DFT results

Mo (Im-3m), ordered alloy with Ge on 1 of 16 Mo sites, neutral Mo15Ge cell of symmetry Pm-3m, in tension along [100], other stresses relaxed by r²SCAN → distance between the Mo-Mo neighbours that the load stretches most (at 12.5% tensile strain) 3.595 Å, distance between the Mo-Mo neighbours that the load stretches most (at 15% tensile strain) 3.676 Å, distance between the Mo-Mo neighbours that the load stretches most (at 17.5% tensile strain) 3.707 Å